Simulation summary

gaseous TaH4 (name: tantalum tetrahydride) was studied in ωB97M-V without VV10//ωB97X-D3(BJ), where its permanent dipole moment (PDM) equals 0.00 D.
Within ωB97X-D3(BJ), gaseous SnCl is found to have an electric dipole magnitude of 2.70 D.
Within ωB97M-V without VV10//ωB97X-D3(BJ), gaseous SOF3 (name: trifluorooxosulfur) is found to have a permanent dipole moment (PDM) of 1.05 D.
a pair of neutral H and Y atoms in vacuum (lowest electronic state located, positive if the negative end points away from Y) was studied in scalar-relativistic r²SCAN, where its electric dipole moment μ(r = 1.2 Å) equals 0.92 D, its electric dipole moment μ(r = 1.3 Å) equals 0.87 D, its electric dipole moment μ(r = 1.4 Å) equals 0.88 D and its electric dipole moment μ(r = 1.5 Å) equals 0.95 D.